Calculated properties

Q: What does r²SCAN give for C2MgN3Ti4 [P3m1]?
A: The atomic volume is 10.3 A^3/atom.

Task: estimate the r²SCAN result for G-phase Mn6Ni16Si7.
Answer: net spin moment 0.00 μB per atom

Task: estimate the r2SCAN+rVV10 result for a HgNa6Te3(1 0 2) slab [I4/mmm].
Answer: surface energy γ 0.31 J m-2

Q: What does LDA give for an Al3GeNi4(1 1 0) slab [Im-3m] (ISPIN = 1)?
A: The surface energy γ is 1.55 J m-2.

Q: What does HSE06 give for ZrTi4MoO13 [C2/m]?
A: The calculated direct band gap is 3.19 eV.

Q: What does r2SCAN+rVV10 give for the (310) surface of PdSe2O5 [C2/c]?
A: The surface energy γ is 0.30 J m-2.

Task: estimate the HSE06 result for ordered LiTa0.25Nb0.75O3 [R3].
Answer: atomic volume 10.5 A^3/atom

Task: estimate the HSE06 result for Al7As7Si4 [P3m1].
Answer: calculated band gap 1.17 eV